Computed values

crystal & system & functional & remark & result \\
\hline
non-crystalline In–Ga–Zn oxide with [In]:[Ga]:[Zn] = 5:1:6 & Ga atom (bonded to 4 O; 2.80 Å from the defect) at interstitial H (charge -1; as a hydroxyl; nearest metals Zn at 2.3 Å, In at 2.5 Å, Ga at 2.8 Å, In at 3.0 Å and Zn at 3.2 Å) & r2SCAN meta-GGA & such values missed their lab check; a learned potential made the glass; it may ionize in a larger cell; metals trap two of the electrons, and in HSE06 such forms are almost never as stable as charge +1; includes a lasting rearrangement of the glass & ⁷¹Ga quadrupole coupling C_Q (eQV_zz/h) -7.5 MHz; asymmetry parameter of the nuclear quadrupole interaction 0.53 \\
amorphous ternary oxide containing indium and gallium in a mole ratio of 1 to 5 & Ga atom (bonded to 4 O; 3.25 Å from the defect) at an O vacancy holding one H (charge -1; as H on metal; the missing O was bonded to 1 In and 2 Ga; nearest metals Ga at 1.7 Å, In at 1.8 Å, Ga at 2.2 Å, Ga at 3.2 Å and Ga at 3.3 Å) & HSE06 on r2SCAN geometries & such values missed their lab check; a learned potential made the glass; metals trap two of the electrons, and in HSE06 such forms are almost never as stable as charge +1 & ⁷¹Ga quadrupole coupling C_Q (eQV_zz/h) 12.0 MHz \\
amorphous ternary oxide containing indium and gallium in a mole ratio of 1 to 2 & Ga atom (bonded to 5 O; 2.36 Å from the defect) at interstitial H (charge -1; as a hydroxyl; nearest metals Ga at 2.4 Å, In at 2.8 Å, Ga at 2.9 Å, Ga at 3.1 Å and Ga at 3.4 Å) & LAK on r2SCAN geometries & such values missed their lab check; a learned potential made the glass; metals trap two of the electrons, and in HSE06 such forms are almost never as stable as charge +1 & ⁷¹Ga quadrupole coupling C_Q (eQV_zz/h) 17.5 MHz \\
amorphous Ga₂O₃ (a-Ga₂O₃) & Ga atom (bonded to 4 O; 3.03 Å from the defect) at an O vacancy (charge +2; the missing O was bonded to 3 Ga; nearest metals Ga at 2.4 Å, Ga at 2.7 Å, Ga at 2.8 Å, Ga at 3.0 Å and Ga at 3.0 Å) & r2SCAN meta-GGA & such values missed their lab check; a learned potential made the glass & ⁷¹Ga quadrupole coupling C_Q (eQV_zz/h) 25.0 MHz; asymmetry parameter of the nuclear quadrupole interaction 0.79 \\
non-crystalline In–Ga–Zn oxide with [In]:[Ga]:[Zn] = 1:3:2 & Ga atom (bonded to 5 O; to 4 O without the defect; 2.37 Å from the defect) at interstitial H (charge +1; as a hydroxyl; nearest metals Ga at 2.4 Å, Zn at 2.6 Å, In at 3.0 Å, Ga at 3.1 Å and Zn at 3.3 Å) & r2SCAN meta-GGA & such values missed their lab check; a learned potential made the glass; the sign means little, as η is near 1 & ⁷¹Ga quadrupole coupling C_Q (eQV_zz/h) 13.4 MHz; asymmetry parameter of the nuclear quadrupole interaction 0.98 \\
amorphous In-Ga-Zn oxide (In:Ga:Zn = 1:4:1) & Ga atom (neighbours O at 1.83, 1.89 and 1.94 Å; H at 1.52 Å; nearest metal Ga at 3.11 Å; 1.52 Å from the defect) at an O vacancy holding one H (charge -1; as H on metal; the missing O was bonded to 1 In and 2 Ga; nearest metals In at 1.7 Å, Ga at 1.9 Å, Ga at 1.9 Å, Ga at 3.2 Å and Ga at 3.6 Å) & r2SCAN meta-GGA & such values missed their lab check; a learned potential made the glass; metals trap two of the electrons, and in HSE06 such forms are almost never as stable as charge +1 & ⁷¹Ga quadrupole coupling C_Q (eQV_zz/h) -26.2 MHz; asymmetry parameter of the nuclear quadrupole interaction 0.46 \\
amorphous ternary oxide containing gallium and zinc in a mole ratio of 2 to 1 & Ga atom (with a share of the trapped electrons; neighbours O at 1.94, 1.94 and 2.23 Å; H at 1.76 Å; nearest metal Ga at 2.50 Å; 1.74 Å from the defect) at an O vacancy with one H 3.0 Å away (charge -1; as H on metal; the missing O was bonded to 2 Ga and 2 Zn; the metals nearest to the vacant site are Ga at 1.1 Å, Ga at 1.7 Å, Zn at 2.5 Å, Ga at 3.2 Å and Zn at 3.4 Å) & HSE06 on r2SCAN geometries & such values missed their lab check; a learned potential made the glass; metals trap two of the electrons; includes a lasting rearrangement of the glass; the sign means little, as η is near 1 & ⁷¹Ga quadrupole coupling C_Q (eQV_zz/h) -18.3 MHz; asymmetry parameter of the nuclear quadrupole interaction 0.90 \\
non-crystalline In–Ga–Zn oxide with [In]:[Ga]:[Zn] = 2:3:1 & Ga atom (bonded to 4 O at 1.77 to 1.87 Å), defect-free, quenched sample 7 & LAK on r2SCAN geometries & such values missed their lab check; a learned potential made the glass & ⁷¹Ga quadrupole coupling C_Q (eQV_zz/h) 20.7 MHz \\
non-crystalline In–Ga–Zn oxide with [In]:[Ga]:[Zn] = 1:1:4 & Ga atom (bonded to 4 O at 1.81 to 1.85 Å), defect-free, quenched sample 6 & LAK on r2SCAN geometries & such values missed their lab check; a learned potential made the glass & ⁷¹Ga quadrupole coupling C_Q (eQV_zz/h) 14.8 MHz \\
non-crystalline In–Ga–Zn oxide with [In]:[Ga]:[Zn] = 4:2:3 & Ga atom (bonded to 5 O; 3.54 Å from the defect) at an O vacancy holding one H (charge -1; as H on metal; the missing O was bonded to 1 In, 1 Ga and 1 Zn; nearest metals Ga at 1.8 Å, Zn at 2.5 Å, In at 2.6 Å, Zn at 3.0 Å and In at 3.5 Å) & HSE06 on r2SCAN geometries & such values missed their lab check; a learned potential made the glass; it may ionize in a larger cell; metals trap two of the electrons, and in HSE06 such forms are almost never as stable as charge +1 & ⁷¹Ga quadrupole coupling C_Q (eQV_zz/h) 22.4 MHz \\
non-crystalline InGaZnO₄ formed by cooling at 270 kelvin per picosecond & Ga atom (neighbours O at 1.83, 1.85, 1.85 and 1.87 Å; nearest metal Ga at 3.02 Å; 2.35 Å from the defect) at interstitial H (charge +1; as a hydroxyl; nearest metals Ga at 2.4 Å, Zn at 2.5 Å, Ga at 3.2 Å, Ga at 3.3 Å and In at 3.4 Å) & HSE06 on r2SCAN geometries & such values missed their lab check; a learned potential made the glass & ⁷¹Ga quadrupole coupling C_Q (eQV_zz/h) -13.5 MHz; asymmetry parameter of the nuclear quadrupole interaction 0.78 \\
amorphous ternary oxide containing indium and gallium in a mole ratio of 3 to 1 & Ga atom (bonded to 5 O; 3.73 Å from the defect) at an O vacancy holding two H (charge 0; as two H on metals; the missing O was bonded to 3 In and 1 Ga; nearest metals Ga at 2.1 Å, In at 2.2 Å, In at 2.2 Å, In at 2.3 Å and In at 3.6 Å) & r2SCAN meta-GGA & such values missed their lab check; a learned potential made the glass & ⁷¹Ga quadrupole coupling C_Q (eQV_zz/h) -13.3 MHz; asymmetry parameter of the nuclear quadrupole interaction 0.89 \\
amorphous ternary oxide containing indium and gallium in a mole ratio of 2 to 1 & Ga atom (bonded to 5 O; 3.57 Å from the defect) at an O vacancy (charge +2; the missing O was bonded to 3 In; nearest metals In at 2.3 Å, In at 2.6 Å, Ga at 2.9 Å, In at 3.3 Å and Ga at 3.4 Å) & r2SCAN meta-GGA & such values missed their lab check; a learned potential made the glass & ⁷¹Ga quadrupole coupling C_Q (eQV_zz/h) 14.8 MHz; asymmetry parameter of the nuclear quadrupole interaction 0.41 \\
non-crystalline In–Ga–Zn oxide with [In]:[Ga]:[Zn] = 10:1:1 & Ga atom (with a share of the trapped electrons; neighbours O at 1.87, 1.88 and 1.89 Å; nearest metal In at 2.76 Å; 1.61 Å from the defect) at an O vacancy with one H 2.5 Å away (charge -1; as H on metal; the missing O was bonded to 2 In and 1 Ga; the metals nearest to the vacant site are In at 1.4 Å, Ga at 1.6 Å, In at 2.2 Å, In at 3.2 Å and In at 3.5 Å) & LAK on r2SCAN geometries & such values missed their lab check; a learned potential made the glass; metals trap two of the electrons, and in HSE06 such forms are almost never as stable as charge +1 & ⁷¹Ga quadrupole coupling C_Q (eQV_zz/h) -13.3 MHz; asymmetry parameter of the nuclear quadrupole interaction 0.45 \\
amorphous ternary oxide containing gallium and zinc in a mole ratio of 1 to 1 & Ga atom (bonded to 4 O; to 5 O without the defect; 3.81 Å from the defect) at an O vacancy (charge 0; the missing O was bonded to 4 Zn; nearest metals Zn at 1.8 Å, Zn at 1.8 Å, Zn at 1.9 Å, Zn at 3.0 Å and Ga at 3.3 Å) & HSE06 on r2SCAN geometries & such values missed their lab check; a learned potential made the glass & ⁷¹Ga quadrupole coupling C_Q (eQV_zz/h) 17.6 MHz \\
amorphous ternary oxide containing gallium and zinc in a mole ratio of 1 to 2 & Ga atom (bonded to 4 O; 3.45 Å from the defect) at an O vacancy holding two H (charge +2; as one H on metal and a hydroxyl; the missing O was bonded to 1 Ga and 3 Zn; nearest metals Ga at 1.7 Å, Zn at 2.1 Å, Zn at 2.3 Å, Zn at 2.9 Å and Ga at 3.4 Å) & LAK on r2SCAN geometries & such values missed their lab check; a learned potential made the glass & ⁷¹Ga quadrupole coupling C_Q (eQV_zz/h) 16.0 MHz \\
amorphous In-Ga oxide (In:Ga = 1:1) & Ga atom (bonded to 4 O; 2.97 Å from the defect) at interstitial H (charge +1; as a hydroxyl; nearest metals In at 2.7 Å, In at 2.7 Å, In at 2.8 Å, Ga at 3.0 Å and Ga at 3.4 Å) & r2SCAN meta-GGA & such values missed their lab check; a learned potential made the glass & ⁷¹Ga quadrupole coupling C_Q (eQV_zz/h) 17.5 MHz; asymmetry parameter of the nuclear quadrupole interaction 0.85 \\
amorphous Ga-Zn oxide (Ga:Zn = 5:1) & Ga atom (bonded to 4 O; 3.30 Å from the defect) at an O vacancy (charge +2; the missing O was bonded to 3 Ga; nearest metals Ga at 1.8 Å, Ga at 2.4 Å, Ga at 2.6 Å, Ga at 2.9 Å and Ga at 3.3 Å) & r2SCAN meta-GGA & such values missed their lab check; a learned potential made the glass; includes a lasting rearrangement of the glass & ⁷¹Ga quadrupole coupling C_Q (eQV_zz/h) 18.7 MHz; asymmetry parameter of the nuclear quadrupole interaction 0.37 \\
non-crystalline In–Ga–Zn oxide with [In]:[Ga]:[Zn] = 1:1:2 & Ga atom (bonded to 4 O; 3.39 Å from the defect) at interstitial H (charge -1; as H on metal; nearest metals Zn at 1.7 Å, In at 2.0 Å, In at 2.8 Å, Zn at 3.1 Å and Ga at 3.4 Å) & HSE06 on r2SCAN geometries & such values missed their lab check; a learned potential made the glass; usually not the lowest form at this charge; the sign means little, as η is near 1 & ⁷¹Ga quadrupole coupling C_Q (eQV_zz/h) 10.9 MHz \\
non-crystalline In–Ga–Zn oxide with [In]:[Ga]:[Zn] = 1:3:6 & Ga atom (bonded to 4 O; 3.16 Å from the defect) at interstitial H (charge -1; as H on metal; nearest metals In at 1.8 Å, Zn at 1.9 Å, Zn at 2.5 Å, Zn at 3.0 Å and Zn at 3.0 Å) & HSE06 on r2SCAN geometries & such values missed their lab check; a learned potential made the glass; usually not the lowest form at this charge & ⁷¹Ga quadrupole coupling C_Q (eQV_zz/h) -16.0 MHz \\
amorphous In-Ga-Zn oxide (In:Ga:Zn = 1:2:1) & Ga atom (bonded to 4 O; 3.74 Å from the defect) at an O vacancy holding two H (charge 0; as two H on metals; the missing O was bonded to 1 In, 1 Ga and 1 Zn; nearest metals Zn at 1.8 Å, Ga at 2.1 Å, In at 2.6 Å, Ga at 3.1 Å and Ga at 3.2 Å) & r2SCAN meta-GGA & such values missed their lab check; a learned potential made the glass & ⁷¹Ga quadrupole coupling C_Q (eQV_zz/h) 17.6 MHz; asymmetry parameter of the nuclear quadrupole interaction 0.50 \\
non-crystalline In–Ga–Zn oxide with [In]:[Ga]:[Zn] = 5:1:3 & Ga atom (bonded to 4 O; 3.15 Å from the defect) at an O vacancy (charge +2; the missing O was bonded to 2 In and 2 Zn; nearest metals Zn at 1.8 Å, Zn at 2.0 Å, In at 2.4 Å, In at 2.4 Å and Ga at 3.1 Å) & HSE06 on r2SCAN geometries & such values missed their lab check; a learned potential made the glass; includes a lasting rearrangement of the glass & ⁷¹Ga quadrupole coupling C_Q (eQV_zz/h) 22.1 MHz \\
amorphous ternary oxide containing gallium and zinc in a mole ratio of 1 to 5 & Ga atom (with a share of the trapped electrons; neighbours O at 1.89, 1.91 and 1.92 Å; nearest metal Zn at 2.68 Å; 1.46 Å from the defect) at an O vacancy (charge 0; the missing O was bonded to 1 Ga and 2 Zn; nearest metals Ga at 1.5 Å, Zn at 1.5 Å, Zn at 1.8 Å, Ga at 3.1 Å and Zn at 3.2 Å) & HSE06 on r2SCAN geometries & such values missed their lab check; a learned potential made the glass & ⁷¹Ga quadrupole coupling C_Q (eQV_zz/h) -16.7 MHz; asymmetry parameter of the nuclear quadrupole interaction 0.50 \\